crystal & system & theory & remark & quadrupole coupling C_Q of ⁷¹Ga [MHz] \\
\hline
reduced-density amorphous InGaZnO$_{4}$ (ρ = 5.53 g cm⁻³) & Ga atom (bonded to 4 O; 2.50 Å from the defect) at an O vacancy (charge 0; the missing O was bonded to 1 In and 2 Ga; nearest metals Ga at 1.5 Å, In at 1.7 Å, Ga at 2.5 Å, Zn at 3.3 Å and In at 3.4 Å) & LAK on r²SCAN geometries & such values missed their lab check; a learned potential made the glass & -22.5 \\